Calculated properties

Pt/Si(110) contact with its 3-plane ZnS interlayer capped by P on the Pt side | LDA | electron barrier height 1.27 eV | log10 of the mid-gap state density 13.15 per eV and cm² | ideal work of separation 0.716 J m-2